Computed values

| Crystal | Symmetry | System | Method | Remark | Result |
|---|---|---|---|---|---|
| gas-phase ligand exchange SiH2(OCH3)2 + SiH4 → 2 SiH3OCH3 | - | - | transition-state theory with Eckart tunneling on PW6B95-D3(BJ)//ωB97X-D3(BJ) | not checked against measurements; part of the path wasn't followed, so the barrier may be higher | log10(k_∞/cm³ molecule⁻¹ s⁻¹) at 100 °C -27.6; log10(k_∞/cm³ molecule⁻¹ s⁻¹) at 200 °C -24.6; log10(k_∞/cm³ molecule⁻¹ s⁻¹) at 300 °C -22.7; log10(k_∞/cm³ molecule⁻¹ s⁻¹) at 400 °C -21.2 |
| Ga3AlP4 | P-43m, #215 | Bi substitutional on Ga (BiGa), alloy with ordered site occupancies | hybrid DFT (HSE06) | - | shortest Bi–P separation, defect charge +2 2.55 Å; distance of the Bi atom from the lattice site, charge +2 0.00 Å; shortest Bi–P separation, defect charge +1 2.63 Å; distance of the Bi atom from the lattice site, charge +1 0.01 Å; shortest Bi–P separation, defect charge 0 2.69 Å; distance of the Bi atom from the lattice site, charge 0 0.01 Å |
| α-cristobalite SiO2(101) slab bearing 4.9 single silanols (≡Si-OH) per square nanometer of surface | - | band of the bend of OH bonded to Hf and Si (the lower in wavenumber of 2 such; one mode per cell) at the reacting site before the step Hf-O-H* + GaMe3 → Hf-O-GaMe2* + CH4 (earlier: HfCl4 binds at O-H and loses Cl as HCl, then H2O replaces the grafted group's Cl with OH, releasing HCl (three times)), A_cell = 1.6 nm² | r2SCAN+rVV10 | not checked against measurements; less sure, as it couples to atoms that were held | absolute IR intensity A per cell (E-field perpendicular to the surface) 16 km/mol |
| a-InZnO (In:Zn = 1:1) | - | In atom (bonded to 5 O; 2.59 Å from the defect) at interstitial H (charge +1; as a hydroxyl; nearest metals Zn at 2.3 Å, Zn at 2.3 Å, Zn at 2.6 Å, In at 2.6 Å and In at 2.8 Å) | DFT (r2SCAN) | not checked against measurements; a learned potential made the glass; without the cell's charged background, about 0.2 eV higher per unit of positive charge; with the core hole its sign may differ | In 1s binding energy shift in the initial-state approximation, relative to the In mean in the pristine film 0.03 eV; change in the atom's initial-state In 1s binding energy on introducing the defect -0.05 eV |
| the aqueous cleavage of the Si-Si bond of SiF3-SiH2CH3 (a cluster model of carbon-doped silicon) by HF2⁻ | - | 3 further explicit waters, etchant at 1 mol/L, associative path | LC-ωPBE-D3(BJ)/SMD//B3LYP-D4 | this method missed its lab check | Gibbs free energy barrier at 25 °C (largest rise from the reactants or any preceding minimum) 102.0 kJ/mol; log10 of the pseudo-first-order Eyring rate constant per bond in s⁻¹ at 25 °C and 1 mol/L etchant -5.1 |
| isolated Nb adatom at the B-type step (triangular microfacet) on Cu(111) | - | - | DFT-PBEsol | the same calculation in r2SCAN+rVV10 missed its lab check on barriers; the adatom is metastable, as it's lower once it enters or rearranges the surface; functionals disagree on its spin | E_d on the upper terrace (hop mechanism) 0.042 eV; activation energy for adatom hopping along the foot of the step 0.266 eV; activation energy for hopping down over the step edge, starting at the upper edge 0.991 eV; Ehrlich–Schwoebel barrier for hopping (step-descent saddle energy minus terrace saddle energy) 0.949 eV; exchange barrier for interlayer transport down the step, measured from the upper-edge site 0.030 eV; ES barrier for descent by exchange, E_saddle(step) − E_saddle(terrace) -0.012 eV |
| aluminium nitride | P63mc, #186 | interstitial Na at the threading screw (c-type) dislocation, screw dislocation, b = [0001], line parallel to b, lowest-energy core configuration found, 1 defect per 10.0 Å of dislocation length | HSE06 on r2SCAN geometries | not checked against measurements | ground-state charge of the core-segregated defect with E_F at the middle of the band gap -1 e; most stable charge state in the bulk with the Fermi level at mid-gap 1 e; core-site defect level (+1/-1) above bulk E_v 2.72 eV; (+1/-1) transition level above the bulk valence band maximum for the defect in bulk material 5.30 eV |
| Pca2₁ Hf0.5Zr0.5O2 with 12.5% Al on cation sites, compensated by vacancies on 3.12% of O sites | - | epitaxially strained to the (001) plane of the polar phase at -2% biaxial strain, in its own lowest-energy orientation, single Hf14Zr14Al4O62 SQS | HSE06 on r2SCAN+rVV10 geometries | not checked against measurements | theoretical bandgap energy (counting any defect levels) 4.91 eV |
| aqueous peroxyacetic-acid/HF oxidation of the Ge-Si bond in Ge(OH)3-SiH3 (a SiGe cluster model) | - | 3 additional explicit water molecules, 1 M preassociated etchant, stepwise oxidation | LC-ωPBE-D3(BJ)/SMD//B3LYP-D4 | this method missed its lab check | ΔG of the reactant complex vs. separated reactants (25 °C) 20.8 kJ/mol; Gibbs free energy of the first transition state (Ge-F bond formation) relative to the separated reactants at 25 °C 55.8 kJ/mol; G(first intermediate, adduct) − G(separated reactants) at 25 °C 37.6 kJ/mol; Gibbs energy of the second transition state relative to the separated reactants (Si-F forms and Ge-F breaks, 25 °C) 65.1 kJ/mol; G(INT2) − G(separated reactants), bond intact, 25 °C 50.9 kJ/mol; Gibbs energy of the third intermediate relative to the separated reactants (with the bond whole, 25 °C) 48.3 kJ/mol |
| C-type yttrium(III) oxide | - | Ti substitutional on Y (TiY), 6-coordinate Y site, mean Y–O bond length 2.28 Å, spin-only moments 1 μB (charge +2) and 0 μB (charge +1), charge +1 in a higher-lying local minimum | DD-r2SCAN | from an extrapolated curve; such values missed their lab check | E_rel (q = +2, from the q = +1 geometry) 1.51 eV; Huang-Rhys parameter for charge state +2, from the relaxed geometry of charge state +1 44 |
| wurtzite ZnO | P63mc | Ag on Zn's site next to a vacancy of O, charge +2, spin 1/2, about Cs symmetry, nucleus: Zn with 4 O at 1.96 to 1.98 Å, 3.52 Å from the atom with the most spin | PBEsol on HSE06 geometries | - | zinc-67 nuclear quadrupole coupling constant (NQCC) 2.68 MHz; ∫(ρ↑ − ρ↓) dV over the atom's Voronoi cell 0.011 electrons |
| polar orthorhombic (Pca21) Hf0.5Zr0.5O2 with Mg on 6.25% of the cation sites and compensating vacancies on 3.12% of the O sites | - | (001) film at 0% biaxial strain, one quasi-random Hf15Zr15Mg2O62 cell, uniform polarization reversal with oxygen crossing the cation planes, through Pbcm | r2SCAN+rVV10 | this method missed its lab check; real films switch at far lower fields | E_c,int from the path's maximum slope, forward direction 20.7 MV/cm; ideal coercive field from the steepest point of the switching energy profile, backward 14.2 MV/cm |
| GaF3(01-12) at its fivefold site | - | reaction GaBr2* + F* + HBr(g) → GaBr3* + HF(g) at a top Ga atom (originally bonded to 5 F), 2.01 nm² cell | HSE06-D3(BJ)//r2SCAN+rVV10 | not checked against measurements; a state may be metastable | ligand-uptake reaction energy 0.47 eV |
| Pt2Al3 | P-3m1 | free-standing 0.75 nm diameter [10-10] nanowire, 20 atoms per repeat, as Al12Pt8 | DFT (r2SCAN) | partly reconstructed from the ideal cut; a lower structure may have been missed | theoretical band gap energy E_g 0.14 eV |
| SiF(OCH3)3 + HF → SiF2(OCH3)2 + CH3OH (gas-phase protonolysis) | - | - | ωB97M-V//ωB97X-D3(BJ) | this method missed its lab check on activation energies | activation enthalpy at 298 K relative to the separated reactants on the singlet surface 44.7 kJ/mol |
| ZnO (P63mc) with As on 2.78% of the Zn sites (1.2×10²¹ cm⁻³) | - | periodic array of neutral dopants, at the undoped r2SCAN lattice, site symmetry m | DFT (r2SCAN) | not checked against measurements; another form is close in energy, and other methods may prefer it | SOC-induced change in E_F − E_CBM (undoped host, rigid-band approximation, same electron concentration) 0.001 eV |